We ran HSE06 ΔSCF on r²SCAN+rVV10 geometries on a C atom (in C2H6N; bonded to 3 H and N; one of 2 alike) of reacted Ta(NMe2)5 (split into C8H24N4Ta (on O) and C2H6N (on Si)) on dried non-crystalline SiO2 with strained, surface-exposed Si and free OH at an areal density of 1.4 nm⁻² (at a coverage of 0.69/nm²) (remark: not checked against measurements; one small patch, and a learned potential made the glass; the surface is metastable, as it has a lower form; other products may be lower) and found that its core-level C 1s binding-energy shift (relative to C bonded to 3 H and N in gaseous Ta(NMe2)5) is 1.03 eV.
We ran PBEsol ΔSCF on r²SCAN+rVV10 geometries on a C atom (bonded to 2 H and 2 C; C-C 1.51 to 1.52 Å) of intact adsorbed BuSH on clean Ir(111) surface (at a coverage of 0.98/nm²) (remark: not checked against measurements) and found that its core-level C 1s binding-energy shift (relative to C bonded to 2 H and 2 C in gaseous BuSH, 1.52 and 1.53 Å from its heavy neighbours, after adding the adsorbate-free surface's work function) is -0.78 eV.
We ran RPBE ΔSCF on r²SCAN+rVV10 geometries on a C atom (bonded to 3 H and C) of intact adsorbed BuNH2 on clean Ru(0001) surface (at a coverage of 0.99/nm²) (remark: not checked against measurements) and found that its core-level C 1s binding-energy shift (relative to C bonded to 3 H and C in gaseous BuNH2, after adding the adsorbate-free surface's work function) is -1.07 eV.
When a C atom (bonded to 2 C and O, and to Al of the surface) of intact adsorbed acetylacetone (enol) on clean Al(111) surface (at a coverage of 0.91/nm²) is calculated with PBEsol ΔSCF on r²SCAN+rVV10 geometries (remark: not checked against measurements), the core-level C 1s binding-energy shift (relative to C bonded to O and 2 C in gaseous Hacac, 1.31, 1.38 and 1.49 Å from its heavy neighbours, after adding the adsorbate-free surface's work function) is -3.14 eV.
When a C atom (in C2H6N; bonded to 3 H and N; C-N 1.43 Å) of reacted Zr(NMe2)4 (split into C6H18N3Zr (on O and Zr) and C2H6N (on Zr)) on bare m-ZrO2(-111) surface (at a coverage of 0.75/nm²) is calculated with HSE06 ΔSCF on r²SCAN+rVV10 geometries (remark: not checked against measurements; other products may be lower), the core-level C 1s binding-energy shift (relative to C bonded to 3 H and N in gaseous Zr(NMe2)4) is -0.61 eV.
When a C atom (bonded to 3 H and Al, and to Ti of the surface; one of 2 alike) of intact adsorbed AlMe3 on bare TiN(100) (coverage 0.86 per nm²) is calculated with r²SCAN ΔSCF on r²SCAN+rVV10 geometries (remark: not checked against measurements; the hole is probably overscreened in this small cell), the core-level C 1s binding-energy shift (relative to C bonded to 3 H and Al in gaseous AlMe3, after adding the adsorbate-free surface's work function) is -2.30 eV and the final-state (screening) part of the C 1s shift (relative to C bonded to 3 H and Al in gaseous AlMe3, after adding the adsorbate-free surface's work function) is -2.16 eV.
When a C atom (in C10H14InO4; bonded to H and 2 C; one of 2 alike) of the adsorbed product of the step O-H* + In(acac)3 → O-In(acac)2* + Hacac on a-InGaZnO4 with OH coverage of 6.9 nm⁻² (at a coverage of 0.86/nm²) is calculated with r²SCAN ΔSCF on r²SCAN+rVV10 geometries (remark: not checked against measurements; one small patch, and a learned potential made the glass; the surface is metastable, as it has a lower form; the product may have lower forms), the core-level C 1s binding-energy shift (relative to C bonded to H and 2 C in gaseous In(acac)3) is -0.59 eV, the initial-state part of the C 1s shift (relative to C bonded to H and 2 C in gaseous In(acac)3) is 0.32 eV and the final-state (screening) part of the C 1s shift (relative to C bonded to H and 2 C in gaseous In(acac)3) is -0.91 eV.
We ran PBEsol ΔSCF on r²SCAN+rVV10 geometries on a C atom (in CH3Ga; bonded to 3 H and Ga) of reacted GaMe3 (split into CH3Ga (on Mo) and 2 × CH3 (on Mo)) on clean Mo(110) surface (at a coverage of 0.89/nm²) (remark: not checked against measurements; other products may be lower) and found that its core-level C 1s binding-energy shift (relative to C bonded to 3 H and Ga in gaseous GaMe3, after adding the adsorbate-free surface's work function) is -1.22 eV.